Simulation summary

When Hf2PdH2 (I4/mmm) (r2SCAN structure) is calculated with HSE06 + Boltzmann transport with a constant relaxation time (remark: the same calculation in r2SCAN missed its lab check on Hall coefficients for a constant mean free path; a component's sign depends on the scattering that is assumed), the ordinary R_H (B ∥ a, B → 0, 295 K) is -1.00 ×10⁻¹⁰ m³/C, the weak-field ordinary Hall constant at 295 K for a c-axis field (positive if hole-like) is 1.04 ×10⁻¹⁰ m³/C and the direction-averaged initial slope dρ_H/dB of the ordinary Hall resistivity at 295 K (negative if electron-like) is -0.322 ×10⁻¹⁰ m³/C.

We ran LAK + Boltzmann transport with a constant relaxation time on BaIn (Cmcm) (r2SCAN structure, axes c < a < b) (remark: the same calculation in r2SCAN missed its lab check on Hall coefficients for a constant mean free path; the mean Hall coefficient's sign depends on the scattering that is assumed) and found that its ordinary R_H (B ∥ a, B → 0, 295 K) is -7.25 ×10⁻¹⁰ m³/C, its low-field Hall coefficient R_0 for H ∥ b at T = 295 K is 0.446 ×10⁻¹⁰ m³/C, its weak-field ordinary Hall constant at 295 K for a c-axis field (positive if hole-like) is -19.9 ×10⁻¹⁰ m³/C and its direction-averaged initial slope dρ_H/dB of the ordinary Hall resistivity at 295 K (negative if electron-like) is -8.89 ×10⁻¹⁰ m³/C.

We ran r2SCAN + Boltzmann transport with a constant relaxation time on orthorhombic Ca1 In2 Pd1 (Cmcm, orthorhombic) (r²SCAN meta-GGA geometry, axes labelled b, c, a from longest to shortest) (remark: this method missed its lab check on Hall coefficients for a constant mean free path; a component's sign depends on the scattering that is assumed) and found that its ordinary R_H (B ∥ a, B → 0, 295 K) is -0.368 ×10⁻¹⁰ m³/C, its low-field Hall coefficient R_0 for H ∥ b at T = 295 K is 3.40 ×10⁻¹⁰ m³/C, its weak-field ordinary Hall constant at 295 K for a c-axis field (positive if hole-like) is 1.36 ×10⁻¹⁰ m³/C and its direction-averaged initial slope dρ_H/dB of the ordinary Hall resistivity at 295 K (negative if electron-like) is 1.46 ×10⁻¹⁰ m³/C.

We ran PBEsol + Boltzmann transport with a constant mean free path on triclinic Ga5 Rh3 (P-1, triclinic) (r²SCAN geometry, a < b < c setting) (remark: the same calculation in r2SCAN missed its lab check; a component's sign depends on the scattering that is assumed) and found that its direction-averaged initial slope dρ_H/dB of the ordinary Hall resistivity at 295 K (negative if electron-like) is 0.433 ×10⁻¹⁰ m³/C.

When Rh2P (Fm-3m) (r2SCAN structure) is calculated with r2SCAN+SOC + Boltzmann transport with a constant mean free path (remark: the same calculation in r2SCAN missed its lab check), the ordinary Hall coefficient R_0 in the weak-field limit at 295 K (negative for electron-like carriers) is 2.46 ×10⁻¹⁰ m³/C.

When orthorhombic tungsten aluminium boride (Cmcm, orthorhombic) (r2SCAN-optimized geometry with lattice parameters c < a < b) is calculated with r2SCAN+SOC + Boltzmann transport with a constant mean free path (remark: the same calculation in r2SCAN missed its lab check; a component's sign depends on the scattering that is assumed; so anisotropic that a polycrystal's value can lie far from the mean), the ordinary R_H (B ∥ a, B → 0, 295 K) is -16.0 ×10⁻¹⁰ m³/C, the low-field Hall coefficient R_0 for H ∥ b at T = 295 K is -6.86 ×10⁻¹⁰ m³/C, the weak-field ordinary Hall constant at 295 K for a c-axis field (positive if hole-like) is -12.3 ×10⁻¹⁰ m³/C and the direction-averaged initial slope dρ_H/dB of the ordinary Hall resistivity at 295 K (negative if electron-like) is -11.7 ×10⁻¹⁰ m³/C.

When hexagonal hafnium(III) iodide (P6_3/mcm, hexagonal) (r2SCAN-optimized geometry) is calculated with r2SCAN+SOC + Boltzmann transport with a constant relaxation time (remark: the same calculation in r2SCAN missed its lab check on Hall coefficients for a constant mean free path; without dispersion, so weakly bound layers or chains may lie too far apart; so anisotropic that a polycrystal's value can lie far from the mean), the ordinary R_H (B ∥ a, B → 0, 295 K) is -10.0 ×10⁻¹⁰ m³/C, the weak-field ordinary Hall constant at 295 K for a c-axis field (positive if hole-like) is -166 ×10⁻¹⁰ m³/C and the direction-averaged initial slope dρ_H/dB of the ordinary Hall resistivity at 295 K (negative if electron-like) is -62.0 ×10⁻¹⁰ m³/C.

When hexagonal B2 La1 Ru3 (P6/mmm, hexagonal) (r2SCAN-optimized geometry) is calculated with LAK + Boltzmann transport with a constant relaxation time (remark: the same calculation in r2SCAN missed its lab check on Hall coefficients for a constant mean free path), the ordinary R_H (B ∥ a, B → 0, 295 K) is 1.33 ×10⁻¹⁰ m³/C, the weak-field ordinary Hall constant at 295 K for a c-axis field (positive if hole-like) is 0.118 ×10⁻¹⁰ m³/C and the direction-averaged initial slope dρ_H/dB of the ordinary Hall resistivity at 295 K (negative if electron-like) is 0.923 ×10⁻¹⁰ m³/C.